{"compound": "SrLaFe2O6", "space_group": "P4/mmm, tetragonal", "method": "optB88-vdW", "density of states within about 0.2 eV of the Fermi level [states/eV per atom]": 0.310, "spin polarisation near the Fermi level [%]": -49.44, "largest spin moment on one atom [μB]": 2.691}
{"compound": "TaNb2V2N5", "space_group": "R3m, rhombohedral", "system": "under an applied pressure of 6 GPa", "method": "DFT-PBEsol", "density of states within about 0.2 eV of the Fermi level [states/eV per atom]": 0.624}